DFT results

optB88-vdW//rev-vdW-DF2 run on reaction Ru(dmbd)(CO)3* → Ru(dmbd)(CO)2* + CO* on Ru(0001) precovered with 7.5 H per nm², 1.59 nm² cell, dmbd: 2,3-dimethylbutadiene (remark: the same calculation in rev-vdW-DF2 missed its lab check on clean surfaces' barriers; a ligand is bound by another atom than usual) finished: forward activation barrier from the adsorbed reactant = 0.18 eV
rev-vdW-DF2 run on the reaction cyclo[CCCHCHCH]* → CCHCHCHC* on Mo(110) (remark: this method missed its lab check) finished: forward activation barrier from the adsorbed reactant = 0.83 eV
optB88-vdW//rev-vdW-DF2 run on SiC* → C* + Si* on the Al-terminated (100) surface of RuAl (remark: the same calculation in rev-vdW-DF2 missed its lab check) finished: forward activation barrier from the adsorbed reactant = 0.97 eV
rev-vdW-DF2 run on the reaction Mo(N(CH3)2)2(NH3)* → Mo(N(CH3)2)(NH3)* + N(CH3)2* on Mo/N-terminated β-Mo2N(001) (remark: this method missed its lab check) finished: forward activation barrier from the adsorbed reactant = 1.10 eV
rev-vdW-DF2 run on the reaction cyclo[CH(Si)CHCHCHCH]* → (Cp)* + Si* on Si-terminated tetragonal MoSi2(112) (remark: this method missed its lab check) finished: forward activation barrier from the adsorbed reactant = 0.45 eV
RPBE//rev-vdW-DF2 run on BHOC(CF3)(CHC(CF3)(O))(ads) → BOC(CF3)(CHC(CF3)(O))(ads) + H(ads) on Rh(211) finished: forward activation barrier from the adsorbed reactant = 0.08 eV
RPBE//rev-vdW-DF2 run on decomposition of surface-bound HCOO to surface-bound CO2 and H on Ir(111) with 13.6 coadsorbed F atoms per nm², periodic surface cell of 1.03 square nanometres (remark: the barrier may be too high, as the path starts above the reactants' lowest state; the saddle is mainly another motion than the bond's breaking) finished: forward activation barrier from the adsorbed reactant = 1.62 eV, Ea of the reverse step, with the products adsorbed apart as the reference = 1.60 eV
r²SCAN+rVV10//rev-vdW-DF2 run on loss of one H atom from adsorbed SiH2CH3 to the surface, forming SiHCH3* and H*, on Si-terminated TiSi2 (C54) (111) (remark: the same calculation in rev-vdW-DF2 missed its lab check) finished: forward activation barrier from the adsorbed reactant = 0.31 eV
r²SCAN+rVV10//rev-vdW-DF2 run on the reaction SiOC(CH3)(CHC(CH3)(O))* → acac* + Si* on Si-terminated CoSi2(111), acac: acetylacetonate (remark: the same calculation in rev-vdW-DF2 missed its lab check) finished: forward activation barrier from the adsorbed reactant = 1.28 eV
rev-vdW-DF2 run on elementary step CNH* → NH* + C* on NiSi2(111) with Si termination (remark: this method missed its lab check; the surface itself rearranges) finished: forward activation barrier from the adsorbed reactant = 1.72 eV
RPBE//rev-vdW-DF2 run on reaction Hdmap* → dmap* + H* on Ni/Si-terminated NiSi(111), Hdmap: 1-dimethylamino-2-propanol, dmap: 1-dimethylamino-2-propoxide finished: forward activation barrier from the adsorbed reactant = 0.65 eV, transition-state energy referenced to the vapour-phase reactant = 0.63 eV
optB88-vdW//rev-vdW-DF2 run on dissociation of adsorbed SiClF into adsorbed SiCl and an adsorbed F atom on Si-terminated IrSi(011) (axes b < a < c) (remark: the same calculation in rev-vdW-DF2 missed its lab check) finished: forward activation barrier from the adsorbed reactant = 0.41 eV